DFT results

* Si(100)-(2×1) slab with one NH2 at the same end of every dimer in a row and one H at the opposite end, surface Si atom (bonded to 3 Si, and to Si of the adsorbate; 1.7 Å below the adsorbate-free surface's top heavy atom) beside reacted Si2H6 (split into H5NSi (with NH2 from the slab, with no bond to the surface) and SiH3 (on Si)), θ = 0.85 nm⁻²: r2SCAN ΔSCF on r2SCAN+rVV10 geometries (remark: its lab check passed, but had no case like this; other products may be lower) BE(Si 2p3/2) relative to E_vac of the surface prior to adsorption (single-line experimental calibration) 103.40 eV, Si 2p3/2 binding energy shift relative to the substrate peak 0.16 eV, initial-state contribution to the substrate-referenced silicon 2p3/2 binding-energy shift 0.03 eV, final-state contribution to the Si 2p3/2 core-level shift relative to the substrate peak 0.13 eV
* Si0.5Ge0.5(100)(2×1) surface with one chlorine atom bonded to each end of every dimer, surface Si atom (bonded to Ge and Si, and to 2 O of the adsorbate; 2.9 Å below the adsorbate-free surface's top heavy atom) beside reacted O3 (split into 2 × O (on Si) and O (on Ge and Si)), θ = 0.82 nm⁻²: HSE06 ΔSCF on r2SCAN+rVV10 geometries (remark: one random arrangement of the alloy; other products may be lower) BE(Si 2p3/2) relative to E_vac of the surface prior to adsorption (single-line experimental calibration) 106.68 eV, Si 2p3/2 binding energy shift relative to the substrate peak 1.25 eV
* bare Ta(110), Si atom (in H3NSi3; bonded to H and N, and to 2 Ta of the surface) of reacted trisilylamine (split into H3NSi3 (on Ta) and 6 × H (on Ta)), coverage 0.81 per nm²: RPBE ΔSCF on r2SCAN+rVV10 geometries (remark: its lab check passed, but had no case like this; other products may be lower) Si 2p3/2 core-level binding energy relative to E_F (calibrated against one experimental peak) 99.50 eV
* bare 4H-SiC(11-20), surface Si atom (bonded to 3 C, and to O of the adsorbate; level with the adsorbate-free surface's top heavy atom) beside reacted EtOH (split into C2H5O (on Si) and H (on C)), θ = 0.93 nm⁻²: PBEsol ΔSCF on r2SCAN+rVV10 geometries (remark: other products may be lower) BE(Si 2p3/2) relative to E_vac of the surface prior to adsorption (single-line experimental calibration) 105.35 eV, Si 2p3/2 binding energy shift relative to the substrate peak -0.21 eV
* fluorine-terminated m-HfO2(001) with a bridging F density of 7.6 nm⁻², Si atom (in Cl3Si; bonded to 3 Cl, and to O of the surface) of reacted SiCl4 (split into Cl3Si (on Hf and O) and Cl (on Hf)), θ = 0.95 nm⁻²: HSE06 ΔSCF on r2SCAN+rVV10 geometries (remark: its lab check passed, but had no case like this; one of several forms of this termination; the surface is metastable, as it has a lower form; other products may be lower) BE(Si 2p3/2) relative to E_vac of the surface prior to adsorption (single-line experimental calibration) 109.29 eV
* α-cristobalite SiO2(101) with 4.9 single silanols per nm², Si atom (in C4H13N2O3Si; bonded to H and 2 N, and to O of the surface) of the adsorbed product of the step O-SiH(NMe2)2* + O3 → O-SiH(NMe2)(NMeCH2-OOOH)* (earlier: SiH(NMe2)3 binds at O-H and loses NMe2 as HNMe2), coverage 0.61 per nm²: r2SCAN ΔSCF on r2SCAN+rVV10 geometries (remark: its lab check passed, but had no case like this; the product may have lower forms) BE(Si 2p3/2) relative to E_vac of the surface prior to adsorption (single-line experimental calibration) 107.45 eV, Si 2p3/2 binding energy shift relative to the substrate peak -1.19 eV, initial-state contribution to the substrate-referenced silicon 2p3/2 binding-energy shift -0.89 eV, final-state contribution to the Si 2p3/2 core-level shift relative to the substrate peak -0.30 eV
* clean Cu2O(111) surface, Si atom (in C3H9Si; bonded to 3 C, and to O of the surface) of reacted SiMe3Cl (split into C3H9Si (on Cu and O) and Cl (on Cu)), θ = 0.81 nm⁻²: PBEsol ΔSCF on r2SCAN+rVV10 geometries (remark: its lab check passed, but had no case like this; another termination may be more stable; the surface is metastable, as it has a lower form; includes a rearrangement of the slab; other products may be lower) BE(Si 2p3/2) relative to E_vac of the surface prior to adsorption (single-line experimental calibration) 106.23 eV
* amorphous Si2N2O with surface densities of 1.7 NH2, 3.4 OH and 3.4 NH per nm², surface Si atom (bonded to O and N, and to 2 O of the adsorbate; 1.6 Å below the adsorbate-free surface's top heavy atom) beside reacted RuO4 (turned into H2NO4Ru (with NH2 from the slab, on Si)), θ = 0.85 nm⁻²: r2SCAN ΔSCF on r2SCAN+rVV10 geometries (remark: its lab check passed, but had no case like this; one small patch, and a learned potential made the glass; the surface is metastable, as it has a lower form; other products may be lower; less sure, as electrons probably drifted into a level that the hole pulls down) BE(Si 2p3/2) relative to E_vac of the surface prior to adsorption (single-line experimental calibration) 106.99 eV, Si 2p3/2 binding energy shift relative to the substrate peak 0.33 eV, final-state contribution to the Si 2p3/2 core-level shift relative to the substrate peak 0.07 eV
* clean C54-TiSi2(001), surface Si atom (bonded to 4 Ti and 2 Si, and to Sn of the adsorbate; level with the adsorbate-free surface's top heavy atom) beside intact adsorbed Sn(NMe2)4, θ = 0.64 nm⁻²: PBEsol ΔSCF on r2SCAN+rVV10 geometries (remark: its lab check passed, but had no case like this; the thin slab distorts; the surface is metastable, as it has a lower form; partly dissociated, with a bond stretched by over 18%; at best metastable, as a reacted form is lower) Si 2p3/2 core-level binding energy relative to E_F (calibrated against one experimental peak) 99.34 eV, Si 2p3/2 binding energy shift relative to the substrate peak 0.18 eV
* bare (10-10) face of beta-Si3N4, surface Si atom (bonded to 3 N, and to S of the adsorbate; 0.2 Å above the adsorbate-free surface's top heavy atom) beside intact adsorbed H2S, θ = 0.76 nm⁻²: HSE06 ΔSCF on r2SCAN+rVV10 geometries (remark: its lab check passed, but had no case like this) BE(Si 2p3/2) relative to E_vac of the surface prior to adsorption (single-line experimental calibration) 108.31 eV, Si 2p3/2 binding energy shift relative to the substrate peak 0.87 eV
* bare (010) face of beta-Ga2O3, Si atom (in H5Si2; bonded to 2 H and Si, and to O of the surface) of reacted Si2H6 (split into H5Si2 (on O) and H (on Ga)), θ = 0.73 nm⁻²: PBEsol ΔSCF on r2SCAN+rVV10 geometries (remark: its lab check passed, but had no case like this; the surface is metastable, as it has a lower form; other products may be lower) BE(Si 2p3/2) relative to E_vac of the surface prior to adsorption (single-line experimental calibration) 107.05 eV
* bare Ir(111) surface, Si atom (in SiH; bonded to H, and to 3 Ir of the surface) of the adsorbed product of the step SiH3* → SiH2* + H* (earlier: SiH4 dissociates at its bond to H), θ = 0.98 nm⁻²: r2SCAN ΔSCF on r2SCAN+rVV10 geometries (remark: its lab check passed, but had no case like this; one H had left the Si atom beforehand, which the equation doesn't show; the product may have lower forms) Si 2p3/2 core-level binding energy relative to E_F (calibrated against one experimental peak) 99.60 eV
* H/Ru(0001) (1 ML, fcc hollow), Si atom (in C8H22N2Si; bonded to H and 2 N, and to 2 Ru of the surface) of reacted SiH2(NHtBu)2 (turned into C8H23N2Si (with H from the slab, on Ru)), θ = 0.63 nm⁻²: RPBE ΔSCF on r2SCAN+rVV10 geometries (remark: its lab check passed, but had no case like this; other products may be lower) Si 2p3/2 core-level binding energy relative to E_F (calibrated against one experimental peak) 101.20 eV
* TiN(111) with NH adsorbed at 100% of the lattice positions that the next N atoms would occupy, Si atom (in SiH2; bonded to 2 H, and to 2 N of the surface) of reacted SiH2I2 (split into SiH2 (on N) and 2 × I (with no bond to the surface)), θ = 1.08 nm⁻²: PBEsol ΔSCF on r2SCAN+rVV10 geometries (remark: its lab check passed, but had no case like this; an idealized termination; other products may be lower) Si 2p3/2 core-level binding energy relative to E_F (calibrated against one experimental peak) 100.79 eV
* bare Pt(111) surface, Si atom (in ClH2Si; bonded to 2 H and Cl, and to Pt of the surface) of the adsorbed product of the step SiH2Cl2 → SiH2Cl* + Cl*, θ = 0.94 nm⁻²: PBEsol ΔSCF on r2SCAN+rVV10 geometries (remark: its lab check passed, but had no case like this; the program warned about the relaxation's electronic state; the product may have lower forms) Si 2p3/2 core-level binding energy relative to E_F (calibrated against one experimental peak) 100.15 eV
* AlN(0001) surface with three F atoms per four surface Al atoms, Si atom (bonded to 4 Cl, and to F of the surface) of intact adsorbed SiCl4, θ = 1.00 nm⁻²: r2SCAN ΔSCF on r2SCAN+rVV10 geometries (remark: its lab check passed, but had no case like this; the slab has an unscreened polarization field; the slab's own field lowers the top's lines by roughly 0.55 eV against the substrate's; at best metastable, as a reacted form is lower; a bond of the surface opens) BE(Si 2p3/2) relative to E_vac of the surface prior to adsorption (single-line experimental calibration) 111.11 eV
* bare Al(111) surface, Si atom (bonded to 2 N and 2 C) of intact adsorbed SiMe2(NMe2)2, θ = 0.91 nm⁻²: PBEsol ΔSCF on r2SCAN+rVV10 geometries (remark: its lab check passed, but had no case like this; the hole is probably overscreened in this small cell) Si 2p3/2 core-level binding energy relative to E_F (calibrated against one experimental peak) 102.07 eV
* clean (010)-oriented NiSi surface (Pnma convention, b shorter than a and c), Si atom (in C3H9Si; bonded to 3 C, and to Si of the surface) of reacted SiMe3(NHSiMe3) (split into C3H9Si (on Si) and C3H10NSi (on Si)), θ = 0.44 nm⁻²: r2SCAN ΔSCF on r2SCAN+rVV10 geometries (remark: its lab check passed, but had no case like this; the thin slab distorts; the surface is metastable, as it has a lower form; other products may be lower) Si 2p3/2 core-level binding energy relative to E_F (calibrated against one experimental peak) 99.59 eV, Si 2p3/2 binding energy shift relative to the substrate peak 0.02 eV, initial-state contribution to the substrate-referenced silicon 2p3/2 binding-energy shift -1.01 eV, final-state contribution to the Si 2p3/2 core-level shift relative to the substrate peak 1.03 eV
* pristine CoSi2(111) terminated by a complete Si–Co–Si triple layer, surface Si atom (bonded to 3 Co, and to O of the adsorbate; 0.3 Å above the adsorbate-free surface's top heavy atom) beside intact adsorbed RuO4, θ = 0.91 nm⁻²: PBEsol ΔSCF on r2SCAN+rVV10 geometries (remark: its lab check passed, but had no case like this; partly dissociated, with a bond stretched by over 18%; may be in another magnetic state; at best metastable, as a reacted form is lower; a bond of the surface opens) Si 2p3/2 core-level binding energy relative to E_F (calibrated against one experimental peak) 99.50 eV, Si 2p3/2 binding energy shift relative to the substrate peak -0.08 eV
* bare (111) surface of cubic bixbyite In2O3, Si atom (in Cl3Si; bonded to 3 Cl, and to O of the surface) of reacted SiCl4 (split into Cl3Si (on O) and Cl (on In)), θ = 0.56 nm⁻²: PBEsol ΔSCF on r2SCAN+rVV10 geometries (remark: its lab check passed, but had no case like this; other products may be lower) BE(Si 2p3/2) relative to E_vac of the surface prior to adsorption (single-line experimental calibration) 108.57 eV
* hydroxyl-covered hexagonal La2O3(0001) bearing 10.0 OH groups per square nanometer, Si atom (in SiH3; bonded to 3 H, and to O of the surface) of the adsorbed product of the step O-H* + SiH3(NiPr2) → O-SiH3* + HNiPr2, θ = 0.83 nm⁻²: PBEsol ΔSCF on r2SCAN+rVV10 geometries (remark: its lab check passed, but had no case like this; one of several forms of this termination; the surface is metastable, as it has a lower form; the product may have lower forms; a little less sure, as it converged slowly) BE(Si 2p3/2) relative to E_vac of the surface prior to adsorption (single-line experimental calibration) 105.02 eV
* bare (10-10) facet of hexagonal wurtzite ZnO, Si atom (in SiH2; bonded to 2 H, and to 2 O of the surface) of the adsorbed product of the step SiH3* → SiH2* + H* (earlier: SiH3(NiPr2) dissociates at its bond to NiPr2), θ = 0.75 nm⁻²: r2SCAN ΔSCF on r2SCAN+rVV10 geometries (remark: its lab check passed, but had no case like this; the product may have lower forms) BE(Si 2p3/2) relative to E_vac of the surface prior to adsorption (single-line experimental calibration) 106.52 eV
* clean InP(110) surface, Si atom (in Cl2HSi; bonded to H and 2 Cl, and to P of the surface) of reacted SiHCl3 (split into Cl2HSi (on P) and Cl (on In)), θ = 0.68 nm⁻²: r2SCAN ΔSCF on r2SCAN+rVV10 geometries (remark: its lab check passed, but had no case like this; other products may be lower) BE(Si 2p3/2) relative to E_vac of the surface prior to adsorption (single-line experimental calibration) 107.29 eV
* clean GaN(10-10) surface, Si atom (in H2ISi; bonded to 2 H and I, and to N of the surface) of reacted SiH2I2 (split into H2ISi (on Ga and N) and I (on Ga)), θ = 1.01 nm⁻²: HSE06 ΔSCF on r2SCAN+rVV10 geometries (remark: its lab check passed, but had no case like this; other products may be lower) BE(Si 2p3/2) relative to E_vac of the surface prior to adsorption (single-line experimental calibration) 106.52 eV